Sr$_2$Al$_2$Si$_3$ [C2/m, monoclinic] | r²SCAN | ρλ along the worst axis: 73.2 ×10⁻¹⁶ Ω m²